Calculated properties

DFT-PBEsol predicts that the (010) surface of CaLaNiCu in Amm2 (7.9 Å film) has a density of states within about 0.2 eV of the Fermi level of 0.919 states/eV per atom.
DFT-r2SCAN gives Sc₆ZnIn in #123 a lattice constant a of 4.466 Å and a lattice constant c of 8.882 Å.
DFT-HSE06 predicts that PdCuAsO(100) surface in #129 (3.9 Å film) has a theoretical band gap of 0.00 eV.
DFT-PBEsol gives IrCu₃(100) surface in #129 (5.4 Å film) a work function of 4.81 eV.
MGGAC predicts that SrPtGa in #187 has a density of states within about 0.2 eV of the Fermi level of 0.594 states/eV per atom and a mean Fermi velocity of 6.137 10⁵ m/s.
DFT-r2SCAN predicts that the (100) surface of ZrS in P4/nmm (16.1 Å film) has a surface energy of 1.26 J/m2.
vdW-DF-cx predicts that a two-dimensional (2D) nanosheet of SiSTe in #14 (1 layer) has an electron affinity of 3.25 eV.
DFT-PBEsol gives Y4ON in F222 a volume of 19.7 Å³/atom.
DFT-PBEsol predicts that Zn replacing Fe (Zn_Fe) in NbFeNiGa in #119 (1 in 8) has a lattice constant a of 3.884 Å, a lattice constant c of 6.833 Å, a mean distance from the doped site to its 12 nearest neighbours of 2.681 Å and a change in volume per atom of 1.212 %.
vdW-DF2 gives SrRu2O6 in P-31m (remark: doubtful: it includes the strain energy of another functional's geometry) a formation energy of -1.77 eV/atom.
DFT-HSE06 predicts that Sb2Se3 in P21/m has a theoretical smallest direct gap of 0.636 eV. Measurements on Sb2Se3 (phase not stated) find a smallest direct gap of 1.17 eV (polycrystal, stoichiometric).
DFT-HSE06 gives a neutral Mg vacancy (3-fold site) in CaMg2Al2N4 in Cm (27-atom cell) a theoretical widest gap near the Fermi level of 1.641 eV, a theoretical gap between filled and empty levels of 0.340 eV, a net spin moment of the cell of 2 μB and a largest spin moment on one atom of 0.545 μB.
r2SCAN-L predicts that In replacing Ti (In_Ti) (5-fold site) in HfTi₂GeO₈ in #8 (1 in 6) (remark: doubtful: it includes the strain energy of another functional's geometry) has a substitution energy of 6.20 eV.
DFT (LDA) predicts that NiCuAl(110) surface in #107 (4.1 Å film) has a work function of 4.72 eV.
r2SCAN+SOC predicts that Ba replacing La (Ba_La) in La₂Ir₂Cu in #12 (1 in 12) has a density of states within about 0.4 eV of the Fermi level of 0.571 states/eV per atom.
DFT-r2SCAN gives Sc₂RhGa₈ in #65 a density of states within about 0.4 eV of the Fermi level of 0.303 states/eV per atom.
PET-OMat-S (machine-learned potential) gives a neutral C monovacancy (V_C) (site 4 of 4) in Ti₃W₃Al₂C₄ in #156 (48-atom cell, from the pure elements) a formation energy of 2.13 eV.
DFT-r2SCAN predicts that Si replacing As (Si_As) (site 3 of 4) in Hf₂Zr₂Ni₃As₈ in #115 (6.25% Si) has a lattice constant a of 3.810 Å, a lattice constant c of 17.39 Å, a mean distance from the doped site to its 2 nearest neighbours of 2.192 Å and a change in volume per atom of -0.267 %.
LAK gives zinc-blende BeO(110) surface (5.4 Å film) an electron affinity of 1.35 eV. When BeO (P63mc) is measured, the electron affinity is 1.5 eV.
HSE12s gives HfMoN₂(100) surface in #62 (10.9 Å film) (remark: doubtful: it includes the strain energy of another functional's geometry) a surface energy of 3.45 J/m2.
DFT-PBEsol gives Pb substituting for Al (6-fold site) in Y3Ag2Al7 in C2/m (1 in 21) a substitution energy of 1.07 eV.
LDA (VWN) predicts that the (111) surface of CrRh3 in Pm-3m (4.3 Å film) (remark: doubtful) has a density of states within about 0.2 eV of the Fermi level of 1.651 states/eV per atom.
MACE-MPA-0 (machine-learned potential) predicts that a neutral P vacancy (next to 6 Ru and 3 Zr) in ZrRuP in P31m (27-atom cell, from the pure elements) has a formation energy of 2.65 eV.
DFT-r2SCAN predicts that Au substituting for Mg (14-fold site) in BaMg6Al2 in P4/mmm (4.17% Au) has a density of states within about 0.4 eV of the Fermi level of 0.398 states/eV per atom.